Simulation summary

## Mg$_{2}$Rh$_{5}$BeB$_{2}$ (space group P4/mbm), conduction electrons
r²SCAN+SOC results
remark: The undoped crystal's own electrons and holes change the coefficient by 10 μV/K or more up to 10²¹ per cm³ at 300 K, up to 10²¹ at 600 K and up to 10²¹ at 900 K, and the second set's often at heavier doping and lower temperature too. Those values, of which some even have their sign reversed, hang on the overlap, and on giving electrons and holes the same relaxation time. r2SCAN can close a real gap
absolute Seebeck coefficient S(T = 600 K) at doping level N = 1e+18 cm⁻³: 4 μV K⁻¹
absolute Seebeck coefficient S(T = 600 K) at doping level N = 1e+19 cm⁻³: 4 μV K⁻¹
absolute Seebeck coefficient S(T = 600 K) at doping level N = 1e+20 cm⁻³: 4 μV K⁻¹
absolute Seebeck coefficient S(T = 600 K) at doping level N = 1e+21 cm⁻³: 5 μV K⁻¹

## La$_{4}$O$_{4}$Se$_{2}$S (space group Amm2), p-type transport
r²SCAN+SOC results
absolute Seebeck coefficient S(T = 600 K) at doping level N = 1e+18 cm⁻³: 715 μV K⁻¹
absolute Seebeck coefficient S(T = 600 K) at doping level N = 1e+19 cm⁻³: 518 μV K⁻¹
absolute Seebeck coefficient S(T = 600 K) at doping level N = 1e+20 cm⁻³: 326 μV K⁻¹
absolute Seebeck coefficient S(T = 600 K) at doping level N = 1e+21 cm⁻³: 158 μV K⁻¹

## double perovskite Ba$_{2}$LuSbO$_{6}$, p-type transport
r²SCAN+SOC results
absolute Seebeck coefficient S(T = 600 K) at doping level N = 1e+18 cm⁻³: 860 μV K⁻¹
absolute Seebeck coefficient S(T = 600 K) at doping level N = 1e+19 cm⁻³: 662 μV K⁻¹
absolute Seebeck coefficient S(T = 600 K) at doping level N = 1e+20 cm⁻³: 464 μV K⁻¹
absolute Seebeck coefficient S(T = 600 K) at doping level N = 1e+21 cm⁻³: 266 μV K⁻¹

## Ag2CuPO4 (space group P1), electrons
r²SCAN+SOC results
remark: The undoped crystal's own electrons and holes change the coefficient by 10 μV/K or more up to 10¹⁸ per cm³ at 600 K and up to 10¹⁹ at 900 K, and the second set's often at heavier doping and lower temperature too. Those values hang on the gap, and on giving electrons and holes the same relaxation time. r2SCAN usually makes a gap too narrow. HSE06 gives these bands a gap of 1.60 eV
absolute Seebeck coefficient S(T = 600 K) at doping level N = 1e+18 cm⁻³: -535 μV K⁻¹
absolute Seebeck coefficient S(T = 600 K) at doping level N = 1e+19 cm⁻³: -391 μV K⁻¹
absolute Seebeck coefficient S(T = 600 K) at doping level N = 1e+20 cm⁻³: -200 μV K⁻¹
absolute Seebeck coefficient S(T = 600 K) at doping level N = 1e+21 cm⁻³: -54 μV K⁻¹

## ZnCo$_{2}$Se$_{4}$ (space group Fd$\bar{3}$m), p-type transport
HSE06+SOC results
absolute Seebeck coefficient S(T = 600 K) at doping level N = 1e+18 cm⁻³: 606 μV K⁻¹
absolute Seebeck coefficient S(T = 600 K) at doping level N = 1e+19 cm⁻³: 410 μV K⁻¹
absolute Seebeck coefficient S(T = 600 K) at doping level N = 1e+20 cm⁻³: 217 μV K⁻¹
absolute Seebeck coefficient S(T = 600 K) at doping level N = 1e+21 cm⁻³: 66 μV K⁻¹

## MgTiIrGa (space group F$\bar{4}$3m), p-type transport
HSE06+SOC results
absolute Seebeck coefficient S(T = 600 K) at doping level N = 1e+18 cm⁻³: 706 μV K⁻¹
absolute Seebeck coefficient S(T = 600 K) at doping level N = 1e+19 cm⁻³: 508 μV K⁻¹
absolute Seebeck coefficient S(T = 600 K) at doping level N = 1e+20 cm⁻³: 316 μV K⁻¹
absolute Seebeck coefficient S(T = 600 K) at doping level N = 1e+21 cm⁻³: 161 μV K⁻¹

## C9H7NaO7 (space group P-1), holes
HSE06+SOC results
absolute Seebeck coefficient S(T = 600 K) at doping level N = 1e+18 cm⁻³: 702 μV K⁻¹
absolute Seebeck coefficient S(T = 600 K) at doping level N = 1e+19 cm⁻³: 504 μV K⁻¹
absolute Seebeck coefficient S(T = 600 K) at doping level N = 1e+20 cm⁻³: 305 μV K⁻¹
absolute Seebeck coefficient S(T = 600 K) at doping level N = 1e+21 cm⁻³: 104 μV K⁻¹

## NbSbO$_{4}$ (space group Pnna), conduction electrons
HSE06+SOC results
absolute Seebeck coefficient S(T = 600 K) at doping level N = 1e+18 cm⁻³: -710 μV K⁻¹
absolute Seebeck coefficient S(T = 600 K) at doping level N = 1e+19 cm⁻³: -511 μV K⁻¹
absolute Seebeck coefficient S(T = 600 K) at doping level N = 1e+20 cm⁻³: -315 μV K⁻¹
absolute Seebeck coefficient S(T = 600 K) at doping level N = 1e+21 cm⁻³: -137 μV K⁻¹

## YbClF (space group P4/nmm), p-type transport
r²SCAN+SOC results
remark: The undoped crystal's own electrons and holes change the coefficient by 10 μV/K or more up to 10¹⁹ per cm³ at 300 K, up to 10²¹ at 600 K and up to 10²¹ at 900 K, and the second set's often at heavier doping and lower temperature too. Those values, of which some even have their sign reversed, hang on the gap, and on giving electrons and holes the same relaxation time. r2SCAN usually makes a gap too narrow. HSE06 gives these bands a gap of 2.61 eV; The holes are so heavy that they may hop rather than move in bands, which the calculation assumes
absolute Seebeck coefficient S(T = 600 K) at doping level N = 1e+18 cm⁻³: -332 μV K⁻¹
absolute Seebeck coefficient S(T = 600 K) at doping level N = 1e+19 cm⁻³: -358 μV K⁻¹
absolute Seebeck coefficient S(T = 600 K) at doping level N = 1e+20 cm⁻³: -420 μV K⁻¹
absolute Seebeck coefficient S(T = 600 K) at doping level N = 1e+21 cm⁻³: 314 μV K⁻¹

## LiNbO3-type ZnGeO$_{3}$ (space group R3c), p-type transport
HSE06+SOC results
absolute Seebeck coefficient S(T = 600 K) at doping level N = 1e+18 cm⁻³: 803 μV K⁻¹
absolute Seebeck coefficient S(T = 600 K) at doping level N = 1e+19 cm⁻³: 605 μV K⁻¹
absolute Seebeck coefficient S(T = 600 K) at doping level N = 1e+20 cm⁻³: 407 μV K⁻¹
absolute Seebeck coefficient S(T = 600 K) at doping level N = 1e+21 cm⁻³: 210 μV K⁻¹

## Y$_{3}$GaC (space group Pm$\bar{3}$m), p-type transport
r²SCAN+SOC results
remark: The undoped crystal's own electrons and holes change the coefficient by 10 μV/K or more up to 10²⁰ per cm³ at 300 K, up to 10²⁰ at 600 K and up to 10²¹ at 900 K, and the second set's often at heavier doping and lower temperature too. Those values, of which some even have their sign reversed, hang on the overlap, and on giving electrons and holes the same relaxation time. r2SCAN can close a real gap. HSE06 gives these bands no gap
absolute Seebeck coefficient S(T = 600 K) at doping level N = 1e+18 cm⁻³: -20 μV K⁻¹
absolute Seebeck coefficient S(T = 600 K) at doping level N = 1e+19 cm⁻³: -17 μV K⁻¹
absolute Seebeck coefficient S(T = 600 K) at doping level N = 1e+20 cm⁻³: 17 μV K⁻¹
absolute Seebeck coefficient S(T = 600 K) at doping level N = 1e+21 cm⁻³: 97 μV K⁻¹

## Y$_{6}$NiBr$_{10}$ (space group P$\bar{1}$), conduction electrons
r²SCAN+SOC results
remark: The undoped crystal's own electrons and holes change the coefficient by 10 μV/K or more up to 10¹⁸ per cm³ at 600 K and up to 10¹⁹ at 900 K, and the second set's often at heavier doping and lower temperature too. Those values hang on the gap, and on giving electrons and holes the same relaxation time. r2SCAN usually makes a gap too narrow. HSE06 gives these bands a gap of 0.86 eV
absolute Seebeck coefficient S(T = 600 K) at doping level N = 1e+18 cm⁻³: -471 μV K⁻¹
absolute Seebeck coefficient S(T = 600 K) at doping level N = 1e+19 cm⁻³: -454 μV K⁻¹
absolute Seebeck coefficient S(T = 600 K) at doping level N = 1e+20 cm⁻³: -266 μV K⁻¹
absolute Seebeck coefficient S(T = 600 K) at doping level N = 1e+21 cm⁻³: -92 μV K⁻¹

## PrBi$_{2}$O$_{4}$I (space group P4/mmm), conduction electrons
r²SCAN+SOC results
absolute Seebeck coefficient S(T = 600 K) at doping level N = 1e+18 cm⁻³: -428 μV K⁻¹
absolute Seebeck coefficient S(T = 600 K) at doping level N = 1e+19 cm⁻³: -236 μV K⁻¹
absolute Seebeck coefficient S(T = 600 K) at doping level N = 1e+20 cm⁻³: -83 μV K⁻¹

## Y(NH$_{3}$)(BH$_{4}$)$_{3}$ (space group Cmc2$_{1}$), p-type transport
HSE06+SOC results
absolute Seebeck coefficient S(T = 600 K) at doping level N = 1e+18 cm⁻³: 748 μV K⁻¹
absolute Seebeck coefficient S(T = 600 K) at doping level N = 1e+19 cm⁻³: 550 μV K⁻¹
absolute Seebeck coefficient S(T = 600 K) at doping level N = 1e+20 cm⁻³: 353 μV K⁻¹
absolute Seebeck coefficient S(T = 600 K) at doping level N = 1e+21 cm⁻³: 167 μV K⁻¹

## InMo$_{3}$Te$_{3}$ (space group P6$_{3}$/m), conduction electrons
r²SCAN+SOC results
remark: The undoped crystal's own electrons and holes change the coefficient by 10 μV/K or more up to 10²⁰ per cm³ at 300 K, up to 10²¹ at 600 K and up to 10²¹ at 900 K, and the second set's often at heavier doping and lower temperature too. Those values, of which some even have their sign reversed, hang on the overlap, and on giving electrons and holes the same relaxation time. r2SCAN can close a real gap
absolute Seebeck coefficient S(T = 600 K) at doping level N = 1e+18 cm⁻³: 2 μV K⁻¹
absolute Seebeck coefficient S(T = 600 K) at doping level N = 1e+19 cm⁻³: 2 μV K⁻¹
absolute Seebeck coefficient S(T = 600 K) at doping level N = 1e+20 cm⁻³: -2 μV K⁻¹
absolute Seebeck coefficient S(T = 600 K) at doping level N = 1e+21 cm⁻³: -15 μV K⁻¹

## Cu$_{2}$CdGeTeS$_{3}$ (space group Cm), conduction electrons
r²SCAN+SOC results
remark: The undoped crystal's own electrons and holes change the coefficient by 10 μV/K or more up to 10¹⁸ per cm³ at 600 K and up to 10¹⁹ at 900 K, and the second set's often at heavier doping and lower temperature too. Those values hang on the gap, and on giving electrons and holes the same relaxation time. r2SCAN usually makes a gap too narrow. HSE06 gives these bands a gap of 1.17 eV
absolute Seebeck coefficient S(T = 600 K) at doping level N = 1e+18 cm⁻³: -322 μV K⁻¹
absolute Seebeck coefficient S(T = 600 K) at doping level N = 1e+19 cm⁻³: -165 μV K⁻¹
absolute Seebeck coefficient S(T = 600 K) at doping level N = 1e+20 cm⁻³: -92 μV K⁻¹